Simulation summary

PbCd4Te5 [I4/mmm] by EV93 => theoretical band gap 0.00 eV
BaSrTi2Sn4O12 [I4mm], +2% (001) biaxial strain by M06-2X => theoretical band gap 5.32 eV